{"compound": "monoclinic HfO2", "system": "Ir(Hf) center, charge 0, spin 1/2, about C1 symmetry, nucleus: Hf with 7 O at 2.04 to 2.22 Å, 3.18 Å from the atom with the most spin", "method": "DD-PBE0 on HSE06 geometries", "remark": "hardly checked against measurements for such a metal; the isotropic part lacks core polarization", "isotropic hyperfine coupling constant of ¹⁷⁷Hf [MHz]": 20.7, "¹⁷⁷Hf anisotropic hyperfine parameter b (A∥ = a + 2b) [MHz]": 1.10}